{"formula": "threefold-coordinated (sp²) amorphous BN", "case": "reaction B-N + HCl → B-Cl + H-N of one molecule with one B-N bond, at the bond with the lowest transition state found", "xc": "r2SCAN on r2SCAN+rVV10 geometries", "remark": "barely checked against measurements; the glass is a bond-switching model; probably about 0.2 eV too low, to judge by coupled cluster on molecules; the molecule may have easier ways to react", "activation barrier (from the molecule's lowest state beside the bond) [eV]": 0.02}
{"formula": "surface step MoI4* + SiCl3* → MoI3* + SiCl3I* at MoSi2(110) in its tetragonal phase with mixed Mo/Si termination", "xc": "rev-vdW-DF2", "remark": "this method missed its lab check", "activation barrier from the separately adsorbed reactants [eV]": 0.86}
{"formula": "extra Ca atom in phosphosilicate glass with one P to eight Si", "case": "charge +2, mean over cells' lowest sites", "xc": "DFT-r2SCAN", "remark": "the glass is a bond-switching model", "Bader charge of Ca [e]": 1.72, "net spin moment [μB]": 0.0}
{"formula": "hexafluorobutadiene adsorbed on bare MgO(100)", "case": "coverage 0.71 per nm², reacted: split into C4F5 (on Mg and O) and F (on Mg), 1 C-F bond opened", "xc": "r2SCAN+rVV10", "remark": "not checked against measurements; other products may be lower", "reactive adsorption energy from the gas (negative if exothermic) [eV]": -2.98}